DFT results

* Mn3Al4 in #139: r2SCAN (remark: doubtful) largest spin moment on one atom 3.505 μB